Computed values

| compound | method | remark | rate per path of exchange with a surface atom (400 °C) [s⁻¹] |
|---|---|---|---|
| lone Pt adatom on 3% biaxially compressed Cu(110) | transition-state theory on RPBE with r2SCAN+rVV10's prefactor | not checked against measurements; the adatom is metastable, as it's lower once it enters or rearranges the surface; the prefactor is assumed, and may be tenfold off; only a scale, as the barrier is under 3 kT | 1.3e+11 |